At the GGA-PBEsol level, a (110)-oriented half-Heusler MgCuSb surface (#216) (8.7 Å film) shows an electron work function of 3.90 eV. At the GGA-PBEsol level, the neutral Xe_i defect in CsTe2O6 (#227) (36-atom cell, from the pure elements) shows a ΔEf of 3.81 eV. At the r2SCAN+D3(BJ)-ATM level, Ti substituting for Nb in KSrNb2O6F (Immm) (1 in 8) (remark: doubtful) shows a net spin magnetic moment per cell of 0.333 μB and a largest local spin magnetic moment μ_spin of 0.039 μB. At the HSE03+SOC level, a neutral N interstitial in Zr4TiC5 (R-3m) (30-atom cell) shows a density of states N(E) averaged over approximately EF ± 0.4 eV of 0.134 states/eV per atom. At the GGA-PBEsol level, a (010)-oriented TaW2Mo surface (#71) (8.9 Å film) shows an electron work function of 4.70 eV. At the HSE level, the I_Te defect in Th3P4-type La3Te4 (1 in 16) shows a density of states N(E) averaged over approximately EF ± 0.4 eV of 0.573 states/eV per atom. At the r²SCAN level, Zn2GeTe4 (#121) shows an orientationally averaged effective hole mass (harmonic average) of 0.356 m_e. According to GGA-PBEsol, NaAgCdSe2 (P3m1) has an elastic stiffness constant C44 of 8.78 GPa, a Poisson's ratio (Voigt–Reuss–Hill average) of 0.332, a speed of sound (longitudinal, polycrystalline) of 3.001 km/s, a shear sound speed (polycrystalline) of 1.505 km/s and a ΘD (elastic) of 175.7 K. At the r²SCAN level, Ti2CoIrGe2 (#26) shows a ρ of 9.450 g/cm³, an average nearest-neighbor distance of 2.466 Å, a unit-cell edge length a of 3.836 Å, a cell length b of 7.200 Å, a c lattice constant of 6.263 Å and a mean interatomic distance between iridium and its 12 nearest neighbouring atoms of 2.724 Å. At the GGA-PBEsol level, Pd2Ni (#12) shows a lowest zone-center optical phonon frequency (negative if imaginary) of 66.72 cm^-1. At the PBEsol+D3 level, a (11-20)-oriented GaAlPAs surface (#156) (7.8 Å film) (remark: doubtful: it includes the strain energy of another functional's geometry) shows a surface energy of 0.90 J m-2. According to GGA-PBEsol, the (001) surface of Co2PdNi6 (C2/m) (21.3 Å film) has a density of states N(E) averaged over approximately EF ± 0.2 eV of 1.315 states/eV per atom, a degree of spin polarisation around EF of -76.34 % and a largest local spin magnetic moment μ_spin of 1.845 μB. At the LC-ωPBE level, iridium diphosphide (IrP2) (#14) shows a calculated bandgap of 5.76 eV. In the lab, it shows an optical gap of 1.0 eV (arsenopyrite, powder, 295 K, approximate, diffuse reflectance). At the SG4 level, antifluorite beryllium carbide shows a Poisson's ratio (Voigt–Reuss–Hill average) of 0.084, a speed of sound (longitudinal, polycrystalline) of 14.51 km/s, a shear sound speed (polycrystalline) of 9.780 km/s and a ΘD (elastic) of 1690 K. Experiment gives it a Poisson's ratio of 0.1 (ceramic, 298 K, hot pressed, 92% dense, 90-96% pure). According to SevenNet-0 (machine-learned potential), Al5P4Sb (I-4) has a shear modulus (VRH average) of 34.88 GPa, a Young's modulus (Voigt–Reuss–Hill average) of 91.94 GPa, an elastic stiffness constant C11 of 124.1 GPa, an elastic stiffness constant C12 of 60.17 GPa, an elastic stiffness constant C13 of 67.42 GPa and an elastic stiffness constant C33 of 119.6 GPa. At the GGA-PBEsol level, the neutral Va_Nb defect (site 3 of 3) in Nb3V2CN4 (#156) (40-atom cell, from the pure elements) shows a ΔEf of 4.00 eV. According to GGA-PBEsol, a (001)-oriented MoSn2O6 surface (#136) (4.9 Å film) has a density of states N(E) averaged over approximately EF ± 0.2 eV of 0.382 states/eV per atom and a largest local spin magnetic moment μ_spin of 0.000 μB. According to rVV10, a sheet of GaTe (R-3m) (2 layers) has a valence band maximum below the vacuum level of 5.00 eV. When GaTe (C2/m) is measured, the ionisation energy is 4.95 eV. At the LAK level, Ge4Se7O (#1) (remark: doubtful: it includes the strain energy of another functional's geometry) shows an energy of mixing ΔE_mix (reference states: GeO2 and GeSe2, both in space group P41212) of 41.49 meV/atom. According to HSE, Cd2SPo (#122) has a calculated widest band gap in the vicinity of the Fermi level of 0.736 eV and a calculated energy of the lowest unoccupied state relative to the highest occupied state of 0.736 eV. According to LDA, a (001)-cut slab of Pt5Ni4 (about 8 Å thick ({210} on the underlying cubic axes), with Au for the outermost Ni) has a density of states N(E) averaged over approximately EF ± 0.2 eV of 1.494 states/eV per atom, a degree of spin polarisation around EF of -26.06 % and a largest local spin magnetic moment μ_spin of 0.600 μB. According to BEEF-vdW, the Ag_Pd defect (next to 4 Hf and 8 Pd) in HfPd6Al (#123) (1 in 24) (remark: doubtful: it includes the strain energy of another functional's geometry) has a substitutional energy of 0.82 eV. According to vdW-DF3-opt1, the neutral He_i defect in VWIr2 (#123) (32-atom cell, from the pure elements) (remark: doubtful: it includes the strain energy of another functional's geometry) has a ΔEf of 4.67 eV. At the r²SCAN level, Cu4Hg2Ge2Te3S5 (Pm) shows a volume per atom of 23.1 Å3/atom.